Q: What does SG4 give for SiSSe in Ima2 (under 6 GPa pressure)?
A: The calculated Eg (direct) is 2.205 eV.

Task: estimate the HSE12s result for VMoC2 in R3m (at the lattice parameters of TiMoC2).
Answer: near-Fermi-level density of states (DOS, window half-width ≈ 0.2 eV) 0.423 states/eV per atom and ⟨vF⟩ 4.234 10⁵ m/s

Task: estimate the PBEsol result for Sn5Ge4Si3 in P3m1.
Answer: bulk modulus K 57 GPa

Q: What does PBEsol give for Ta4W in R-3m?
A: The cell volume per atom is 17.2 A^3/atom.